| Crystal | Space group | System | Theory | Calculated energy band gap [eV] |
|---|---|---|---|---|
| Bi7Se9Br3 | P3 | - | DFT-HSE06 | 1.64 |
| Hg2AsF6 | P2_1/c | - | DFT-r2SCAN | 0.99 |
| NbSeSCl2 | P-1 | - | DFT-HSE06 | 2.09 |
| Lu2WO6 | P212121 | - | DFT-HSE06 | 5.07 |
| ZnFe3O4 | C2/c | - | r²SCAN+U | 1.06 |
| Al3PS3 | Cm | start: r²SCAN | GW (G0W0@r²SCAN) | 3.07 |
| Rh2Pt5B | P3m1 | - | DFT-r2SCAN | 0.00 |
| K4LiAl5Te10 | I-4 | - | HSEsol | 2.93 |
| LuCuS2 | P2/m | - | DFT-HSE06 | 2.15 |
| CaCrO4 | I41/a | - | DFT-HSE06 | 3.58 |
| Na2CdH4 | Fddd | - | DFT-PBE | 3.30 |
| ordered Rb0.5Na2.5As | R-3m | - | DFT-HSE06 | 0.55 |